DFT results

Calculations on a dilute O solute in WC-type NbN with DFT (r2SCAN) yield a solution energy of O on the N site of -3.50 eV, an enthalpy of solution of O substituting for N at the solubility limit of 0.48 eV and a volume change per O atom substituting for N of 0.5 Å^3.